Simulation summary

a Si dangling bond (backed by three Si) near the interface of HfO2 on Si(001), 0.7 Å into the Si from interface 2, the lower (001) face of Si against HfO2, total charge 0, reaction: Si• + H2O → Si-OH + H / HSE06 + transition-state theory with a kT/h prefactor (remark: one path at one site in one model; the bonds that change differ from those named; the released atom ends up bonded, not free; only one step of a longer route, starting from an intermediate; not checked against measurements) / log10 of the reverse-reaction rate per second with zero-point vibrational energy correction, 125 °C: -7.0 / log10 of the reverse-reaction rate per second with zero-point vibrational energy correction, 400 °C: 1.4
near-interface In dangling bond back-bonded to two As and two O atoms at Al2O3 on In-terminated InAs(001), 1.0 Å into the InAs from interface 1, the upper cation-terminated (001) face of InAs against Al2O3, total charge 0, reaction: In• + HF → In-F + H / HSE06 + transition-state theory with a kT/h prefactor (remark: one path at one site in one model; the released atom ends up bonded, not free; an end point may not be fully relaxed; may include a change elsewhere in the stack; a carrier stays in the bands, so the reacting atoms have another charge; not checked against measurements) / log10 of the reverse-reaction rate per second with zero-point vibrational energy correction, 125 °C: 9.8 / log10 of the reverse-reaction rate per second with zero-point vibrational energy correction, 400 °C: 11.3
near-interface N-Ga3 dangling bond for HfO2 on GaN(0001), 1.2 Å into the GaN from interface 2, the N face, (000-1), of GaN against HfO2, total charge 0, reaction: N• + H2 → N-H + H / HISS + transition-state theory with a kT/h prefactor (remark: one path at one site in one model; the released atom ends up bonded, not free; the products have a lower arrangement; not checked against measurements) / log10 of the reverse-reaction rate per second with zero-point vibrational energy correction, 125 °C: -16.9 / log10 of the reverse-reaction rate per second with zero-point vibrational energy correction, 400 °C: -4.5
an As dangling bond (backed by two Ga and one As) near the interface of Al2O3 on As-terminated GaAs(001), 1.2 Å into the GaAs from interface 1, the upper As-terminated (001) face of GaAs against Al2O3, total charge 0, reaction: As• + HF → As-F + H / r²SCAN + transition-state theory with a kT/h prefactor (remark: one path at one site in one model; the released atom ends up bonded, not free; an end point may not be fully relaxed; more than one step, with one saddle converged; not checked against measurements) / log10 of the reverse-reaction rate per second with zero-point vibrational energy correction, 125 °C: 1.5 / log10 of the reverse-reaction rate per second with zero-point vibrational energy correction, 400 °C: 6.4
a Si dangling bond (backed by two Si and one O) near the interface of SiO2 on Si(001), 1.2 Å into the Si from interface 1, total charge +1, reaction: Si-H + H on an anion → bare Si + H2 / r²SCAN + transition-state theory with a kT/h prefactor (remark: one path at one site in one model; the same calculation in HSE06 missed its lab check) / log10 of the reverse-reaction rate per second with zero-point vibrational energy correction, 125 °C: 5.5 / log10 of the reverse-reaction rate per second with zero-point vibrational energy correction, 400 °C: 8.8
an O vacancy near the interface of Al2SiO5 on GaN(0001), 0.8 Å into the amorphous Al2SiO5 from interface 1, the Ga face, (0001), of GaN against Al2SiO5, total charge +2, reaction: H in the O vacancy + H on a nearby anion → the vacancy + H2 / HISS + transition-state theory with a kT/h prefactor (remark: one path at one site in one model; not checked against measurements) / log10 of the reverse-reaction rate per second with zero-point vibrational energy correction, 125 °C: 6.5 / log10 of the reverse-reaction rate per second with zero-point vibrational energy correction, 400 °C: 9.3
a Si dangling bond (backed by two Si and one O) near the interface of HfO2/SiO2 on Si(001) (model 2), 0.5 Å into the Si from interface 1, the upper (001) face of Si against SiO2, total charge 0, reaction: Si• + NH3 → Si-NH2 + H / HISS + transition-state theory with a kT/h prefactor (remark: one path at one site in one model; the bonds that change differ from those named; the released atom ends up bonded, not free; not checked against measurements) / log10 of the reverse-reaction rate per second with zero-point vibrational energy correction, 125 °C: -7.5 / log10 of the reverse-reaction rate per second with zero-point vibrational energy correction, 400 °C: 1.0
near-interface Si dangling bond backed by three O, SiO2 on Si0.75Ge0.25(001) strained to Si, 3.6 Å into the amorphous SiO2 from interface 2, total charge 0, reaction: Si-H + H2S → Si-SH + H2 / HSE06 + transition-state theory with a kT/h prefactor (remark: one path at one site in one model; the products have a lower arrangement; not checked against measurements) / log10 of the reverse-reaction rate per second with zero-point vibrational energy correction, 125 °C: -11.5 / log10 of the reverse-reaction rate per second with zero-point vibrational energy correction, 400 °C: -1.3
C adatom sitting over a second-layer C, with a dangling bond and three Si back-bonds, near the SiO2 interface on polar 4H-SiC faces, 0.5 Å into the amorphous SiO2 from interface 1, the Si face, (0001), of 4H-SiC against SiO2, total charge 0, reaction: among the atoms of C• + H2O, a step that breaks Si-C and O-H and forms C-H / RPBE + transition-state theory with a kT/h prefactor (remark: one path at one site in one model; a more direct path may be much lower; not checked against measurements) / log10 of the reverse-reaction rate per second with zero-point vibrational energy correction, 125 °C: -25.3 / log10 of the reverse-reaction rate per second with zero-point vibrational energy correction, 400 °C: -9.4
V_O defect in the vicinity of the interface between HfO2/SiO2 and Si0.75Ge0.25(001) coherently strained to Si, 0.7 Å into the amorphous SiO2 from interface 1, the upper (001) face of Si0.75Ge0.25 against SiO2, total charge 0, reaction: Si-Si + HF → Si-F + H-Si / r²SCAN+rVV10 + transition-state theory with a kT/h prefactor (remark: one path at one site in one model; the products have a lower arrangement; not checked against measurements) / log10 of the reverse-reaction rate per second with zero-point vibrational energy correction, 125 °C: -20.2 / log10 of the reverse-reaction rate per second with zero-point vibrational energy correction, 400 °C: -6.5
vacant oxygen site near the boundary between amorphous SiO2 and the (-201) face of β-phase Ga2O3, 6.1 Å into the β-Ga2O3 from interface 1, total charge 0, reaction: the O vacancy + H2 → 2 H on its cations / HISS + transition-state theory with a kT/h prefactor (remark: one path at one site in one model; the H2 is bound to the site; not checked against measurements) / log10 of the reverse-reaction rate per second with zero-point vibrational energy correction, 125 °C: -12.6 / log10 of the reverse-reaction rate per second with zero-point vibrational energy correction, 400 °C: -1.9
near-interfacial In DB backed by one O and two As in the HfO2/InAs(001) heterostructure (In-terminated substrate), 0.3 Å into the InAs from interface 1, the upper cation-terminated (001) face of InAs against HfO2, total charge 0, reaction: In• + NH3 → In-NH2 + H / HSE06 + transition-state theory with a kT/h prefactor (remark: one path at one site in one model; the released atom ends up bonded, not free; not checked against measurements) / log10 of the reverse-reaction rate per second with zero-point vibrational energy correction, 125 °C: 1.8 / log10 of the reverse-reaction rate per second with zero-point vibrational energy correction, 400 °C: 6.5
an O vacancy near the interface of SiO2 on Si0.5Ge0.5(001) strained to Si, 0.9 Å into the Si0.5Ge0.5 from interface 1, total charge 0, reaction: Si-Si + H2O → Si-OH + H-Si / r²SCAN + transition-state theory with a kT/h prefactor (remark: one path at one site in one model; the bonds that change differ from those named; not checked against measurements) / log10 of the reverse-reaction rate per second with zero-point vibrational energy correction, 125 °C: -7.0 / log10 of the reverse-reaction rate per second with zero-point vibrational energy correction, 400 °C: 1.4
•N=Si2 center near the interface of Si2N2O on Si(001), 4.7 Å into the amorphous Si2N2O from interface 2, total charge 0, reaction: N• + H2 → N-H + H / HISS + transition-state theory with a kT/h prefactor (remark: one path at one site in one model; the released atom ends up bonded, not free; r2SCAN's zero-point terms may not suit the hybrids; not checked against measurements) / log10 of the reverse-reaction rate per second with zero-point vibrational energy correction, 125 °C: 0.8 / log10 of the reverse-reaction rate per second with zero-point vibrational energy correction, 400 °C: 6.0
Ga dangling-bond centre with two As and one O neighbours near the interface of Al2O3 and cation-terminated In0.5Ga0.5As(001), 0.5 Å into the In0.5Ga0.5As from interface 1, the upper cation-terminated (001) face of In0.5Ga0.5As against Al2O3, total charge 0, reaction: Ga-H + H2O → Ga-OH + H2 / RPBE + transition-state theory with a kT/h prefactor (remark: one path at one site in one model; the products have a lower arrangement; not checked against measurements) / log10 of the reverse-reaction rate per second with zero-point vibrational energy correction, 125 °C: -1.6 / log10 of the reverse-reaction rate per second with zero-point vibrational energy correction, 400 °C: 4.5
unbroken Si–Si bond near the interface of SiO2 with relaxed Si0.25Ge0.75(001), 0.7 Å into the Si0.25Ge0.75 from interface 2, total charge 0, reaction: Si-Si + H2O → Si-OH + H-Si / HSE06 + transition-state theory with a kT/h prefactor (remark: one path at one site in one model; the bonds that change differ from those named; not checked against measurements) / log10 of the reverse-reaction rate per second with zero-point vibrational energy correction, 125 °C: -5.8 / log10 of the reverse-reaction rate per second with zero-point vibrational energy correction, 400 °C: 2.1
O vacancy close to the o-Hf0.5Zr0.5O2(100)/a-Al2O3 heterointerface, 0.8 Å into the orthorhombic Hf0.5Zr0.5O2 from interface 1, total charge 0, reaction: the O vacancy + H2 → 2 H on its cations / r²SCAN+rVV10 + transition-state theory with a kT/h prefactor (remark: one path at one site in one model; the bonds that change differ from those named; a carrier stays in the bands, so the reacting atoms have another charge; not checked against measurements) / log10 of the reverse-reaction rate per second with zero-point vibrational energy correction, 125 °C: 7.7 / log10 of the reverse-reaction rate per second with zero-point vibrational energy correction, 400 °C: 10.0
a regular Si-O bond near the interface of amorphous Al2O3 on amorphous SiO2, 0.4 Å into the amorphous Al2O3 from interface 1, total charge 0, reaction: Si-O + H2O → Si-OH + H-O / HISS + transition-state theory with a kT/h prefactor (remark: one path at one site in one model; not checked against measurements) / log10 of the reverse-reaction rate per second with zero-point vibrational energy correction, 125 °C: -11.7 / log10 of the reverse-reaction rate per second with zero-point vibrational energy correction, 400 °C: -1.4
O vacancy near the amorphous HfO2/amorphous SiO2 interface (model 2), 1.2 Å into the amorphous SiO2 from interface 1, total charge 0, reaction: Si-Si + H2 → Si-H + H-Si / RPBE + transition-state theory with a kT/h prefactor (remark: one path at one site in one model; an end point may not be fully relaxed; may include a change elsewhere in the stack; the products have a lower arrangement; not checked against measurements) / log10 of the reverse-reaction rate per second with zero-point vibrational energy correction, 125 °C: -8.1 / log10 of the reverse-reaction rate per second with zero-point vibrational energy correction, 400 °C: 0.7
an N vacancy near the interface of pseudomorphic Al0.25Ga0.75N on GaN(0001), 0.9 Å into the GaN from interface 2, the N face, (000-1), of GaN against Al0.25Ga0.75N, total charge +1, reaction: the N vacancy + H2 → 2 H on its cations / HSE06 + transition-state theory with a kT/h prefactor (remark: one path at one site in one model; the H2 is bound to the site; not checked against measurements) / log10 of the reverse-reaction rate per second with zero-point vibrational energy correction, 125 °C: -9.7 / log10 of the reverse-reaction rate per second with zero-point vibrational energy correction, 400 °C: -0.2
oxygen vacancy (V_O) close to the interface between amorphous Hf0.5Zr0.5O2 and amorphous SiO2, 5.4 Å into the amorphous SiO2 from interface 1, total charge 0, reaction: Si-Si + H2 → Si-H + H-Si / HISS + transition-state theory with a kT/h prefactor (remark: one path at one site in one model; the products have a lower arrangement; not checked against measurements) / log10 of the reverse-reaction rate per second with zero-point vibrational energy correction, 125 °C: -9.5 / log10 of the reverse-reaction rate per second with zero-point vibrational energy correction, 400 °C: -0.1
Ge dangling bond with two Ge and one O back bonds near the Ge(001)/GeO2 interface, 0.9 Å into the Ge from interface 1, total charge 0, reaction: among the atoms of Ge-H + HCl, a step that breaks Ge-H and O-H and forms Ge-Cl and H-H / r²SCAN + transition-state theory with a kT/h prefactor (remark: one path at one site in one model; a more direct path may be much lower; the products have a lower arrangement; not checked against measurements) / log10 of the reverse-reaction rate per second with zero-point vibrational energy correction, 125 °C: 10.9 / log10 of the reverse-reaction rate per second with zero-point vibrational energy correction, 400 °C: 11.9